DFT results

gas-phase dissociation InH2(OiPr) → InH(OiPr) + H / B2GP-PLYP-D3(BJ)//ωB97X-D3(BJ) (remark: not checked against measurements) / bond dissociation energy at 0 K 2.83 eV
the gas-phase dissociation SiF3(NCO) → SiF2(NCO) + F / r2SCAN-D4//ωB97X-D3(BJ) (remark: not checked against measurements) / bond dissociation energy at 0 K 6.82 eV
gas-phase dissociation SnMe3(tBu) → SnMe3 + tBu / r2SCAN-D4//ωB97X-D3(BJ) (remark: not checked against measurements) / bond dissociation energy at 0 K 2.22 eV
the gas-phase dissociation InMe2(CH2SiMe3) → InMe(CH2SiMe3) + CH3 / ωB97M-V//ωB97X-D3(BJ) (remark: not checked against measurements) / bond dissociation energy at 0 K 2.74 eV